First-principles data

Task: estimate the r²SCAN result for a neutral Pd vacancy (next to 3 Co and 9 Pd) in Co2Pd3 (space group R-3m) (35-atom cell).
Answer: mean outward shift of the defect site's first shell of neighbours -0.043 Å